Relaxed structures from a DFT study of the etch step (*N)2SiCl2 + HF(g) → (*N)SiCl2F + *NH (HF breaking the Si-N back bond; once the site has reacted with 1 HCl; the site also has a dative bond to *NH2) on β-Si3N4(0001) with 6.0 Cl and 6.0 NH per nm²

They can include metastable forms, forms that only their symmetry keeps from distorting, and reference structures, such as a clean host or a free molecule. Many lattices were held, and may come from another functional. Learned potentials proposed many of the starting structures, and made any amorphous part.

A slab (10 Cl, 1 F, 29 H, 60 N and 45 Si atoms), relaxed in r2SCAN+rVV10 with the first 60 atoms held:
145
Lattice="13.1581 0 0 -6.5791 11.3953 0 0 0 25" pbc="T T F"
H 10.907 0.976 6
H 6.859 1.361 6
H 1.971 1.461 6
H 4.328 4.775 6
H 0.28 5.159 6
H 8.55 5.26 6
H -2.251 8.573 6
H 6.859 8.958 6
H 1.971 9.058 6
H 4.546 1.866 6.36
H -0.657 2.727 6.36
H 9.269 3.005 6.359
H -2.033 5.664 6.36
H 5.922 6.525 6.36
H 2.689 6.803 6.359
H 4.546 9.463 6.36
H -0.657 10.323 6.36
H -3.89 10.602 6.359
N 8.772 0 7.197
Si 10.487 0.212 7.197
Si 7.731 1.379 7.197
Si 1.52 2.207 7.197
N -0.203 2.392 7.197
N 4.609 2.426 7.197
N 8.752 2.779 7.197
N 2.193 3.798 7.197
Si 3.908 4.011 7.197
Si 1.152 5.177 7.197
Si 8.099 6.006 7.197
N -1.97 6.225 7.197
N 6.376 6.191 7.197
N 2.173 6.577 7.197
N -4.386 7.597 7.197
Si -2.672 7.809 7.197
Si 7.731 8.975 7.197
Si 1.52 9.804 7.197
N -0.203 9.989 7.197
N 4.609 10.023 7.197
N -4.406 10.375 7.197
N 4.386 0 8.649
N 10.985 1.02 8.649
N 1.97 1.372 8.649
N 6.783 1.406 8.649
Si 5.059 1.591 8.649
Si -1.152 2.42 8.649
Si 9.251 3.586 8.649
N -2.193 3.799 8.649
N 4.406 4.818 8.649
N 0.203 5.205 8.649
N 8.549 5.171 8.649
Si -1.52 5.389 8.649
Si 5.427 6.218 8.649
Si 2.672 7.384 8.649
N 4.386 7.597 8.649
N -2.173 8.617 8.649
N 1.97 8.969 8.649
N 6.782 9.003 8.649
Si 5.059 9.188 8.649
Si -1.152 10.017 8.649
Si -3.908 11.183 8.649
N 8.772 0.003 10.102
Si 10.489 0.206 10.093
Si 7.737 1.388 10.095
Si 1.502 2.213 10.095
N -0.22 2.403 10.086
N 4.633 2.426 10.088
N 8.756 2.795 10.1
Si 3.918 4.001 10.118
Si 1.158 5.183 10.119
Si 8.087 6.005 10.096
N -1.928 6.222 10.104
N 6.358 6.178 10.094
N 2.175 6.588 10.096
N 8.773 7.591 10.108
Si -2.664 7.798 10.099
Si 7.74 8.981 10.099
Si 1.516 9.809 10.095
N -0.209 9.983 10.093
N 4.616 10.016 10.094
N -4.39 10.371 10.096
N 2.2 3.802 10.178
N 10.972 1.026 11.541
N 2.012 1.344 11.453
N 6.782 1.396 11.543
Si 5.065 1.57 11.533
Si -1.16 2.422 11.548
N 8.559 5.189 11.549
N -2.183 8.625 11.547
N 1.979 8.979 11.546
Si 9.252 3.605 11.559
N -2.189 3.809 11.643
N 4.391 4.814 11.597
N 0.247 5.168 11.606
Si -1.486 5.384 11.567
Si 5.416 6.226 11.553
Si 2.666 7.398 11.551
N 4.383 7.606 11.64
N 6.796 9.027 11.557
Si 5.074 9.195 11.556
Si -1.145 10.002 11.553
Si -3.895 11.185 11.551
N -2.178 11.376 11.644
H 2.187 1.951 12.249
N 4.495 2.426 12.877
N -0.161 2.477 12.917
N 8.72 2.728 12.918
N -2.046 6.278 12.9
N 6.471 6.304 12.874
N 2.171 6.505 12.914
N -0.138 9.974 12.923
N 4.574 10.085 12.917
N 8.759 0.001 13.045
Si 10.45 0.226 12.98
Si 7.727 1.361 12.985
Si 8.136 6.069 12.971
Si -2.683 7.834 12.99
Si 7.741 9.002 13.006
Si 1.539 9.816 12.99
N -4.454 10.4 12.969
H 0.369 1.641 13.129
Si 3.995 4.018 13.085
Si 1.176 5.141 13.086
N -4.374 7.649 13.068
H 4.432 1.86 13.714
N 2.328 3.95 13.688
H -2.116 5.732 13.749
H 2.731 6.709 13.737
H 6.041 6.669 13.714
H -0.653 2.753 13.756
H 9.161 3 13.789
H 4.559 9.556 13.782
H -0.593 10.267 13.78
H -3.917 10.597 13.807
Cl 4.953 4.795 14.745
Cl 10.914 1.083 14.794
Cl 6.689 1.365 14.764
Cl 8.628 5.179 14.772
Cl -0.032 5.306 14.761
Cl -2.167 8.698 14.796
Cl 2.063 8.933 14.78
Cl 6.715 8.973 14.804
Si 2.248 3.313 15.304
F 3.475 2.297 15.441
Cl 0.714 2.088 15.818
Cl 2.434 4.63 16.838

A slab (10 Cl, 1 F, 29 H, 60 N and 45 Si atoms), relaxed in r2SCAN+rVV10 with the first 60 atoms held:
145
Lattice="13.1581 0 0 -6.5791 11.3953 0 0 0 25" pbc="T T F"
H 10.907 0.976 6
H 6.859 1.361 6
H 1.971 1.461 6
H 4.328 4.775 6
H 0.28 5.159 6
H 8.55 5.26 6
H -2.251 8.573 6
H 6.859 8.958 6
H 1.971 9.058 6
H 4.546 1.866 6.36
H -0.657 2.727 6.36
H 9.269 3.005 6.359
H -2.033 5.664 6.36
H 5.922 6.525 6.36
H 2.689 6.803 6.359
H 4.546 9.463 6.36
H -0.657 10.323 6.36
H -3.89 10.602 6.359
N 8.772 0 7.197
Si 10.487 0.212 7.197
Si 7.731 1.379 7.197
Si 1.52 2.207 7.197
N -0.203 2.392 7.197
N 4.609 2.426 7.197
N 8.752 2.779 7.197
N 2.193 3.798 7.197
Si 3.908 4.011 7.197
Si 1.152 5.177 7.197
Si 8.099 6.006 7.197
N -1.97 6.225 7.197
N 6.376 6.191 7.197
N 2.173 6.577 7.197
N -4.386 7.597 7.197
Si -2.672 7.809 7.197
Si 7.731 8.975 7.197
Si 1.52 9.804 7.197
N -0.203 9.989 7.197
N 4.609 10.023 7.197
N -4.406 10.375 7.197
N 4.386 0 8.649
N 10.985 1.02 8.649
N 1.97 1.372 8.649
N 6.783 1.406 8.649
Si 5.059 1.591 8.649
Si -1.152 2.42 8.649
Si 9.251 3.586 8.649
N -2.193 3.799 8.649
N 4.406 4.818 8.649
N 0.203 5.205 8.649
N 8.549 5.171 8.649
Si -1.52 5.389 8.649
Si 5.427 6.218 8.649
Si 2.672 7.384 8.649
N 4.386 7.597 8.649
N -2.173 8.617 8.649
N 1.97 8.969 8.649
N 6.782 9.003 8.649
Si 5.059 9.188 8.649
Si -1.152 10.017 8.649
Si -3.908 11.183 8.649
Si 10.49 0.2 10.089
Si 7.739 1.368 10.086
N -0.212 2.38 10.095
N 4.614 2.433 10.081
N 8.765 2.769 10.085
N 2.188 3.775 10.124
Si 3.897 4.011 10.093
Si 1.158 5.16 10.102
Si 8.09 6.011 10.095
N -1.955 6.217 10.093
N 6.364 6.195 10.093
N 2.167 6.581 10.09
N -4.387 7.6 10.105
Si -2.668 7.803 10.097
Si 7.742 8.996 10.1
Si 1.505 9.801 10.096
N -0.216 9.988 10.098
N 4.626 10.019 10.101
N -4.412 10.408 10.107
N 2.203 11.385 10.097
Si 1.524 2.172 10.177
N 6.784 1.355 11.519
Si 5.076 1.615 11.535
Si -1.195 2.43 11.493
Si 9.235 3.583 11.539
N 4.332 4.884 11.518
N 8.547 5.154 11.532
Si -1.504 5.392 11.55
Si 5.414 6.219 11.545
Si 2.678 7.39 11.539
N -2.175 8.61 11.538
N 1.975 8.97 11.549
Si 5.081 9.186 11.549
Si -1.189 10.026 11.548
N 4.38 0.032 11.619
N 10.983 1.014 11.56
N 10.954 3.804 11.625
N 0.214 5.143 11.568
N 6.786 8.987 11.557
Si -3.922 11.198 11.602
N 1.915 1.37 11.697
N 4.389 7.621 11.651
N 4.768 2.63 12.857
N 8.726 2.684 12.89
N 6.429 6.153 12.904
N -2.012 6.266 12.901
N 2.189 6.514 12.898
N -0.194 9.968 12.929
N -4.3 10.142 12.882
Si 10.362 0.247 12.98
Si 7.699 1.342 12.971
N -0.217 2.441 12.97
Si 3.893 4.06 12.976
Si 1.193 5.164 13.007
Si 8.104 5.963 12.987
N 8.777 7.517 13.044
Si -2.701 7.81 12.981
Si 7.761 8.874 12.988
Si 1.473 9.783 12.983
N 4.622 10.125 12.956
N 2.13 11.355 13.012
N 2.201 3.778 13.126
Si 1.625 2.163 13.359
H 5.883 10.788 13.403
H -0.543 1.639 13.528
H -0.507 3.216 13.576
H 4.802 2.117 13.731
H 4.397 9.52 13.745
F -6.497 11.38 13.654
H 9.121 2.993 13.77
H -2.004 5.751 13.773
H 5.972 6.393 13.775
H 2.64 6.783 13.764
H -0.658 10.222 13.794
H -3.939 10.48 13.768
Cl 3.092 1.008 14.506
Cl 10.774 1.143 14.784
Cl 6.746 1.336 14.793
Cl 4.381 4.952 14.784
Cl 8.6 5.074 14.783
Cl 0.15 5.384 14.759
Cl -2.188 8.615 14.811
Cl 6.715 8.754 14.775
Cl 2.046 8.936 14.775
Cl 0.773 2.344 15.463
